Simulation summary

crystal; case; theory; remark; outgoing angle of the reflected argon atom with respect to the surface normal [°]; scattering angle of reflected Ar relative to the incident direction [°]
HfO2(-111) (monoclinic, clean surface); one impact of a neutral 25 eV Ar atom, 75° off-normal incidence, trajectory 1.67 Å from Hf 0.9 Å beneath the top and 1.94 Å from O 0.4 Å beneath the top, 0 K substrate; r2SCAN molecular dynamics; "not checked against measurements; one trajectory, not a mean"; 73; 32